Simulation summary

| crystal | symmetry | case | theory | remark | result |
|---|---|---|---|---|---|
| TiO₂ (anatase, 16 f.u.) with Ti partially replaced by 1 Sr and 2 Ta | - | relaxed to zero stress, lowest-energy configuration sampled, SG C2, axes as in ideal anatase, a ≤ b | PBEsol on r²SCAN+rVV10 geometries | not checked against measurements | ⟨Z*_aa⟩ of Ta 8.04 e; bb component of the Born effective charge tensor averaged over Ta sites 8.04 e; average dynamical effective charge of tantalum in the c direction 6.58 e; ⟨Z*_aa⟩ of Ti 6.19 e; bb component of the Born effective charge tensor averaged over Ti sites 6.19 e; average dynamical effective charge of titanium in the c direction 5.44 e |
| Si₀.₅Ge₀.₅(100)-(2×1), with one F on each dimer atom | - | etch step (*Si)SiF3 + F(g) → *Si• + SiF4(g) (F• breaking the last Si-Si back bond; once the site has reacted with 2 F2), starting site geometry: one Si bound to F (1.56 Å), F (1.59 Å), F (1.60 Å) and Si (2.34 Å), cell area: 1.22 nm² | r²SCAN+rVV10 | one random arrangement of the alloy | ZPE(separated products) − ZPE(separated reactants) 0.05 eV |
| clean Mo(110) vs. amorphous HfO₂ with 6.7 OH/nm² | - | initial uptake of MoCl5 after the inhibitor (dimethylamino)trimethylsilane (100 Pa; a full layer wherever it stays), precursor partial pressure 10 Pa | transition-state theory on r²SCAN+rVV10 (no better than guessing on published processes) | this method missed its lab check on sticking probabilities; first steps on ideal surfaces, not a film's selectivity; one patch of a glass that a learned potential made; this approach missed its lab check on selectivity; uptake on Mo(110) may be too high | orders of magnitude by which uptake on Mo(110) is faster than on HfO₂ at 250 °C 5.5 |
| free-standing rutile (P42/mnm) GeO₂(001) slab with 16 cation layers | - | clean slab | one-shot HSE06 on r²SCAN+rVV10 orbitals and geometries | this method missed its lab check; the k-mesh can miss a band edge | bulk-referenced ionization potential (average of the two surfaces) 8.02 eV |
| interstitial O in amorphous In-Ga-Zn oxide (In:Ga:Zn = 1:1:2) | - | at a site where it rests at charge 0 as a peroxide ion, with O bonded to Zn at 1.98 Å, In at 2.30 Å, In at 2.33 Å, and O bonded to Zn at 2.05 Å, Zn at 2.30 Å | HSE06 (relaxed in HSE06) | a learned potential made the glass; not checked against measurements, and a related check on crystals missed; one site in one model | effective correlation energy U -0.47 eV |
| HfO₂ with the monoclinic P21/c structure, Ga acceptors on 18.8% of the cation sublattice, O-site vacancies (4.69%) providing charge compensation | - | unstressed, disorder represented by a single Hf₂₆Ga₆O₆₁ quasirandom cell | r²SCAN+rVV10 | not checked against measurements | shortest axis of the pseudocubic unit cell 5.087 Å; intermediate pseudocubic lattice parameter 5.097 Å; longest pseudocubic lattice constant 5.267 Å |
| gaseous Ga(SiCl3)Cl2 | - | - | PBE0-D3(BJ) | - | distance from the central Ga to the ligand Si atom 2.385 Å; distance from the central Ga to the ligand Cl atom 2.123 Å; IAO charge on the central Ga 0.57 e; atoms-in-molecules (AIM) charge of the central Ga atom 1.19 e |
| wurtzite-type CoO(0001) surface with a bridging OH coverage of 5.7 nm⁻² (model of the native oxide of Co) | - | reaction [C2H3O2]* + Ru(tmm)(CO)3 → [C2H3O2]Ru(tmm)(CO)2* + CO (Ru(tmm)(CO)3 = tricarbonyl(trimethylenemethane)ruthenium) at a full inhibitor layer of acetic acid (bound by AcOH + OH* → C2H3O2* + H2O; 5.7 per nm²), less one molecule per cell,, A = 1.40 nm², P = 10 Pa | transition-state theory on rev-vdW-DF2//r²SCAN+rVV10 | not checked against measurements; an unconfirmed saddle; this method nearly closes the oxide's gap; with estimated vibrations | base-10 logarithm of the per-site net rate in s⁻¹ at 150 °C, assuming no competing reactions -28.6; base-10 logarithm of the per-site net rate in s⁻¹ at 250 °C, assuming no competing reactions -23.3; base-10 logarithm of the per-site net rate in s⁻¹ at 350 °C, assuming no competing reactions -19.8 |
| polar Pca2₁ phase of ZrO₂ with 3.12 cat.% Sr and compensating vacancies on 1.56% of O sites | - | Zr₃₁SrO₆₃ SQS (one configuration), (111) film, in-plane strain -2% biaxial, single domain, long axis labelled 1, polarization axis labelled 3 with its sense taken from the fluorite parent | r2SCAN meta-GGA | not checked against measurements | substrate-clamped piezoelectric constant d33,f in the out-of-plane direction -5.05 pm/V |
| Ni substituting for Ti at the (011) twin boundary in C54 TiSi2 | - | 0.88 solute atoms per nm², with a the shortest axis and c the longest | LAK + Landauer transport | the same calculation in r2SCAN missed its lab check on pure metals' clean boundaries; may not be converged | excess specific resistance relative to the clean boundary 0.427 fΩ m²; area-normalized resistance 1.24 fΩ m²; mean electron reflection probability 43.3 %; specific Landauer conductance (per unit area) 0.3490 ×10¹⁵ S/m² |
| amorphous In2O3 | - | O atom (bonded to 4 In at 2.16 to 2.28 Å), defect-free, quenched sample 2 | r2SCAN meta-GGA | such values missed their lab check; a learned potential made the glass | oxygen-17 quadrupolar coupling C_Q -2.84 MHz; EFG asymmetry parameter η 0.69 |
| theta-TaN | P-6m2 | O on N's site | DFT (PBEsol) | not checked against measurements | lowest eigenvalue of the elastic dipole tensor (positive for lattice expansion) -0.3 eV; P_2, elastic dipole tensor eigenvalue with P_1 ≤ P_2 ≤ P_3 (positive for expansion) -0.3 eV; elastic dipole tensor, max. principal value (> 0 for expansion) 2.8 eV |
| vacuum-separated ZrO₂ (111) slab containing 5 cation layers and constructed from the monoclinic structure (space group P21/c) | - | after adsorption of 6 H₂O per 49 Å² on each of the two surfaces | LDA on r²SCAN+rVV10 geometries | not checked against measurements; some molecules are loosely bound and turn easily; sensitive to the arrangement of H | abs(E_vac(top face) − E_vac(bottom face)) 0.01 eV |
| the reaction MoOCl3(g) + 3/2 HCHO(g) → Mo(s) + CO2(g) + 1/2 CO(g) + 3 HCl(g) | - | - | ωB97M-V with measured sublimation enthalpies | this method missed its lab check | Δ_rH(298 K) -1.29 eV |
| the Σ9 (552)/(-1-12)[1-10] asymmetric tilt grain boundary in fcc Al | - | - | r²SCAN + Landauer transport | this method missed its lab check | area-normalized resistance 0.413 fΩ m²; average probability that an electron coming from the (552) grain is reflected 35.8 %; average probability that an electron coming from the (1̄1̄2) grain is reflected 37.4 %; specific Landauer conductance (per unit area) 0.8865 ×10¹⁵ S/m² |
| GaAs (F-43m) with Be on 3.12% of the Ga sites (6.9×10²⁰ cm⁻³) | - | periodic array of neutral dopants, at the undoped r2SCAN lattice, no spin-orbit coupling | r2SCAN meta-GGA | the same calculation in HSE06 missed its lab check | calculated hole-induced band gap change in the pristine host (jellium model, equal carrier density) 0.006 eV; blue shift of the absorption edge of the undoped host at the same hole concentration in jellium 0.422 eV; conductivity effective mass of the undoped host with an equal hole concentration in jellium 0.411 m_0; unscreened plasma energy of the undoped host at the same hole concentration with a jellium background 1.52 eV |
| Cu (copper) | Fm3̄m | interstitial N paired with Cl substituting for Cu, supercell with 108 lattice sites | r2SCAN meta-GGA | not checked against measurements; only an order of magnitude, with no vibrational entropy | log10 of the equilibrium association constant K = [XY]/([X][Y]) in dilute solution at 100 °C (pair and free-solute concentrations per host atom) 5.4; log10 of the equilibrium association constant K = [XY]/([X][Y]) in dilute solution at 400 °C (pair and free-solute concentrations per host atom) 3.4 |
| a-Si₂N₂O with mixed termination (1.7 NH₂ + 3.4 OH + 3.4 NH per nm²) | - | reaction O-H* + Hf(NMe2)4 → O-Hf(NMe2)3* + HNMe2 (with further changes of bonds; Hf(NMe2)4 = tetrakis(dimethylamido)hafnium), A = 1.18 nm², P = 10 Pa | transition-state theory on HSE06-D3(BJ)//r²SCAN+rVV10 | r2SCAN+rVV10 missed its lab check on sticking probabilities; crowded by its periodic images; its edge-sharing tetrahedra may be unusually reactive; one patch of a glass that a learned potential made; other bonds change too; the adsorbed molecule has a nearly broken bond; the slab has a lower form; with estimated vibrations | base-10 logarithm of the per-site net rate in s⁻¹ at 150 °C, assuming no competing reactions 4.1; base-10 logarithm of the per-site net rate in s⁻¹ at 250 °C, assuming no competing reactions 2.6; base-10 logarithm of the per-site net rate in s⁻¹ at 350 °C, assuming no competing reactions 0.7; base-10 logarithm of the per-site net rate in s⁻¹ at 450 °C, assuming no competing reactions -0.6 |
| the gas-phase reaction BBr3(NMe3) → BBr3 + NMe3 | - | - | ωB97M-V//PBE0-D3(BJ) | this method missed its lab check | bond dissociation enthalpy, ΔH_298 139.6 kJ mol⁻¹; reaction free energy at 298 K and 1 bar 84 kJ mol⁻¹; reaction free energy at 500 K and 1 bar 46 kJ mol⁻¹; reaction free energy at 700 K and 1 bar 9 kJ mol⁻¹ |
| gaseous GeH3(SiMe3) | - | name: (trimethylsilyl)germane | ωB97M-V without VV10//ωB97X-D3(BJ) | not checked against measurements | static electronic polarizability (α_xx + α_yy + α_zz)/3 15.1 Å³ |
| wurtzite-type AlN with zinc substituted on 12.5% and germanium on 12.5% of the cation sites | - | unstressed, disorder represented by a single Al₃₆Zn₆Ge₆N₄₈ quasirandom cell | HSE06 hybrid DFT | the same calculation in r2SCAN+rVV10 missed its lab check | electromechanical coupling coefficient k_t² 4.5 % |
| polar Pca2₁ phase of HfO₂ with 18.8 cat.% Sc and compensating vacancies on 4.69% of O sites | - | fully relaxed at zero stress, one Hf₂₆Sc₆O₆₁ special quasirandom structure, uniform switching path that exchanges the polar and spacer layers | DFT (PBEsol) | the same calculation in r2SCAN+rVV10 missed its lab check; the polar phase is strongly distorted; a more distorted form of the stress-free polar phase is lower; real films switch at far lower fields | ideal coercive field from the steepest point of the switching energy profile, forward 8.7 MV/cm; backward-switching intrinsic E_c, from the steepest gradient of the energy–polarization path 1.8 MV/cm |
| AgCl (100) | - | reaction Ag(CH3)* → Ag vacancy + Ag(CH3)(g) at a top Ag atom (originally bonded to 4 Cl), 1.81 nm² slab cell | r²SCAN+rVV10 | not checked against measurements; includes a rearrangement of the surface; the whole slab distorted, so it may not be the real surface | desorption energy of the etching product 2.54 eV |
| an O vacancy with added N near the interface of amorphous Al2O3 on amorphous InGa3Zn2O8 | - | 0.8 Å into the amorphous InGa3Zn2O8 from interface 2 | HISS | one site in one model; the glass itself may hold the carrier; the same calculation in HSE06 missed its lab check | thermodynamic charge-state transition energy (+1/-1) measured from the valence band top of amorphous InGa₃Zn₂O₈ 2.95 eV |
| one K atom on free-standing graphene with a divacancy whose 4 rim atoms each carry one H | - | where it lands, in a periodic sheet of 74 atoms | r²SCAN+rVV10 | - | E_vac − E_F on the atom's side 2.64 eV |
| Pd (111) surface, no adsorbates | - | etch step Cl2(g) → 2 Cl (each on 3 Pd) (Cl2 breaking its Cl-Cl bond), 1.05 nm² slab cell | RPBE//r²SCAN+rVV10 | not checked against measurements; its electronic state is in doubt | ΔE_rxn (separated reactants → product) -2.40 eV |
| dissociation step *Rh(CH₂CHCH₂)(CO) → *Rh(CO) + *CH₂CHCH₂ on the (211) facet of Rh | - | - | RPBE//rev-vdW-DF2 | this method puts whole depositions too far uphill | ΔE of reaction with adsorbates at infinite separation -0.29 eV |
| tetragonal (P42/nmc) HfO2 with Al on 12.5% of the cation sites and compensating vacancies on 3.12% of the O sites, with the dopants filling adjacent cation planes in turn, normal to the polar phase's b axis | - | stress-free, Hf28Al4O62 cell | DFT (PBEsol) | the same calculation in r2SCAN+rVV10 missed its lab check | energy relative to the polar orthorhombic Pca2_1 phase -5.7 meV per formula unit |
| W_In with added H near the a-HfO₂/a-In₃GaZn₂O₈ interface | - | d_int = 6.6 Å (in a-In₃GaZn₂O₈, from interface #1) | r2SCAN meta-GGA | one site in one model; not checked against measurements | binding energy relative to interstitial H 6.3 Å into amorphous In₃GaZn₂O₈, bound positive, Fermi level at the amorphous In₃GaZn₂O₈ valence band edge -0.10 eV; binding energy (positive if bound) relative to interstitial H 6.3 Å into the amorphous In₃GaZn₂O₈, Fermi level at mid-gap of amorphous In₃GaZn₂O₈ -0.10 eV; H binding energy relative to interstitial H 6.3 Å into a-In₃GaZn₂O₈, positive if bound, E_F at the CBM of a-In₃GaZn₂O₈ -0.10 eV |
| Si | Fd-3m | in biaxial tension in (111), equal strains in the plane, free along its normal | RPBE | - | mean in-plane Cauchy stress at a biaxial strain of 0.8% 1.60 GPa; mean in-plane Cauchy stress at a biaxial strain of 2% 3.83 GPa; mean in-plane Cauchy stress at a biaxial strain of 4% 7.08 GPa; mean in-plane Cauchy stress at a biaxial strain of 6% 9.76 GPa; mean in-plane Cauchy stress at a biaxial strain of 8% 11.9 GPa; mean in-plane Cauchy stress at a biaxial strain of 10% 13.5 GPa |
| IrO₂ (iridium dioxide) | P4₂/mnm | DFT-r2SCAN optimised crystal structure | LAK + Boltzmann transport with a constant mean free path | not checked against measurements | relative resistivity change in a transverse magnetic field (orbital effect, averaged over three axes, B times mean free path of 100 T nm) 0.23 %; relative resistivity change in a transverse magnetic field (orbital effect, averaged over three axes, B times mean free path of 1000 T nm) 11 %; relative resistivity change from orbital motion in a longitudinal magnetic field, averaged over three axes at Bℓ = 100 T nm 0.10 %; relative resistivity change from orbital motion in a longitudinal magnetic field, averaged over three axes at Bℓ = 1000 T nm 6.0 % |
| dissociation of gaseous AlCl₂(NC₄H₈) into AlCl₂ and NC₄H₈ | - | ligand: pyrrolidino | B2GP-PLYP-D3(BJ)//ωB97X-D3(BJ) | not checked against measurements | BDE(0 K) 3.98 eV |